Calculations on a Zn atom (bonded to 3 O at 1.86 to 2.01 Å) in InGaZnO$_4$ in a low-density amorphous state at 5.24 g/cm³ (pristine structure from quench run 1) with LAK on r²SCAN geometries (remark: such values missed their lab check; a learned potential made the glass) yield a C_Q (e²qQ/h) of ⁶⁷Zn of 47.0 MHz.